r²SCAN+rVV10 predicts that the band of the Si-O stretch of O bonded to Hf and Si (mixed with the Hf-O stretch of O bonded to Hf and Si; one mode per cell) at the reacting site before the step O-HfCl3* + H2 → O-HfHCl2* + HCl (earlier: HfCl4 binds at O-H and loses Cl as HCl) on OH-terminated α-cristobalite SiO2(101) with 4.9 single Si-OH groups per nm² (cell covering 1.6 square nanometres) (remark: such values missed their lab check in r2SCAN+rVV10) has a harmonic vibrational frequency of 1029 cm⁻¹ and a harmonic wavenumber after deuteration (H → D) of 1031 cm⁻¹.